Computed values

Calculations on Ce2 Ni1 Se4 (space group P21/m, #11) with r2SCAN yield a net spin moment of 0.2 μB/atom.
Calculations on Al2 Mn1 Rh3 (space group P-3m1, #164) with r2SCAN yield a net spin moment of 0.8 μB/atom.
Calculations on F4 O2 Pu1 Rb2 (space group C2/m, #12) with r2SCAN+U yield a net spin moment of 0.2 μB/atom.
Calculations on Sc2Cr4Co3C3 (space group C2/c) with r2SCAN yield a net spin moment of 0.8 μB/atom.